According to r2SCAN, tetragonal Ge<sub>2</sub>Pd<sub>2</sub>Th (No. 139) has a mean interband ε2 from 800 to 2500 nm of 20.
According to r2SCAN, tetragonal GeIrSc (No. 129) has a mean interband ε2 from 800 to 2500 nm of 27.